According to MACE-MPA-0 (machine-learned potential), tetragonal La₄Pd₃O₈ in I4/mmm (biaxial ε∥ = -0.8%, (001) plane) has a minimum optical phonon frequency ω_min at the Γ point (imaginary modes negative) of -65.28 1/cm. According to PBEsol, tetragonal TaV in P4/nmm ((2,2) superlattice) has a ρλ along the c-axis of 4.726 10⁻¹⁶ Ω m².